crystal, case, theory, remark, Bader charge of Si (ground state) [e], "Bader charge of Si (with the core hole, counting its charge) [e]"
"CoSi2(111) (bare, Si-Co-Si termination)", "surface Si atom (bonded to 3 Co and 2 Si, and to O of the adsorbate; 1.4 Å below the adsorbate-free surface's top heavy atom) beside reacted N2O (split into N2 (on Co) and O (on Si)), surface concentration Γ = 0.91 nm⁻²", r2SCAN on r2SCAN+rVV10 geometries, other products may be lower, 1.15, 0.31